With r2SCAN, against HSE06's band edges, we obtain for titanium-site gallium (GaTi) in Ti₄Sr₃BaO₁₂ [I4mm] a position of the defect's donor level below E_CBM of 3.04 eV, an acceptor ionization energy ΔEA from the valence band edge of 0.31 eV, a depth of the deepest CTL from the closest band edge of 0.31 eV, a defect-related photoluminescence (PL) peak energy of 2.23 eV and a classical energy barrier to non-radiative capture at the defect of 1.45 eV. With r2SCAN, against HSE06's band edges, we obtain for the fluorine interstitial (Fᵢ) in Ti₈SrBa₇O₂₄ [I4mm] a position of the defect's donor level below E_CBM of 1.17 eV, an acceptor ionization energy ΔEA from the valence band edge of 2.15 eV and a depth of the deepest CTL from the closest band edge of 1.17 eV.